Formula & Symmetry & Case & Method & Remark & Result \\
\hline
TiAl$_3$ & I4/mmm, #139 & D0₂₂, ideal shear in the (001)[010] system, relaxed (other stresses zero) & DFT (r2SCAN) & - & Ti-Al bond length (most elongated bond of this type) under a shear strain of 0% 2.869 Å; Ti-Al bond length (most elongated bond of this type) under a shear strain of 1.4% 2.891 Å; Ti-Al bond length (most elongated bond of this type) under a shear strain of 3.5% 2.925 Å; Ti-Al bond length (most elongated bond of this type) under a shear strain of 7% 2.988 Å; Ti-Al bond length (most elongated bond of this type) under a shear strain of 10.5% 3.057 Å; Ti-Al bond length (most elongated bond of this type) under a shear strain of 14% 3.132 Å \\
TiAl & P4/mmm, #123 & L1_0 structure, uniaxial strain normal to (001), lateral lattice fixed & DFT (r2SCAN) & run without spin, though a magnetic state lies lower at the highest stress; past the first instability in r2SCAN & Ti-Al bond length (most elongated bond of this type) under a tensile strain of 6% 2.930 Å; Ti-Al bond length (most elongated bond of this type) under a tensile strain of 9% 2.975 Å; Ti-Al bond length (most elongated bond of this type) under a tensile strain of 12% 3.021 Å; Ti-Al bond length (most elongated bond of this type) under a tensile strain of 15% 3.067 Å; Ti-Al bond length (most elongated bond of this type) under a tensile strain of 18% 3.114 Å; Ti-Al bond length (most elongated bond of this type) under a tensile strain of 21% 3.161 Å \\